{"compound": "a-InGaO (In:Ga = 1:2)", "system": "O atom (bonded to 2 In and 1 Ga; 2.84 Å from the defect) at an O vacancy holding two H (charge +2; as one H on metal and a hydroxyl; the missing O was bonded to 2 In and 1 Ga; nearest metals Ga at 1.9 Å, In at 2.3 Å, In at 2.4 Å, In at 3.4 Å and Ga at 3.5 Å)", "method": "HSE06 on r2SCAN geometries", "remark": "such values missed their lab check; a learned potential made the glass; includes a lasting rearrangement of the glass", "¹⁷O quadrupolar coupling constant C_Q [MHz]": 5.72}